DFT results

We ran AMSET (r2SCAN's bands fitted to HSE06's, with spin-orbit coupling) on Li₂MgSiS₄ (No. 31) and found that its hole drift mobility μ computed using AMSET at a carrier density of 10¹⁹ cm⁻³ and 300 K is 6 cm²/(V s), its inverse hole lifetime due to polar phonons in the impurity-free crystal at 300 K is 77.2 per ps and its ratio of POP to total scattering rate for holes in the pristine crystal at T = 300 K is 62 %.